DFT results

According to r²SCAN on HSE06 geometries, Mn on Ga's site next to Zn on Ga's site in wurtzite GaN [P63mc] (charge 0, spin 3/2, about Cs symmetry, nucleus: Ga with 4 N at 1.91 to 2.00 Å, 3.2 Å from the atom with the most spin, mean of 2 alike) has a ⁶⁹Ga quadrupole coupling constant of 16.0 MHz and a Voronoi atomic spin population ρ of 0.012 electrons.